Simulation summary

Calculations on Cl3CuFK2 [No. 38] with r2SCAN+rVV10 yield a shortest Cu–F bond length of 1.92 Å, a shortest Cu–Cl bond length of 2.23 Å and a shortest K–F bond length of 2.78 Å.

Calculations on Cu2Ga4Ti3 [No. 12] with r2SCAN yield a shortest Cu–Ga bond length of 2.36 Å, a shortest Ti–Ga bond length of 2.75 Å and a shortest Ti–Cu bond length of 2.77 Å.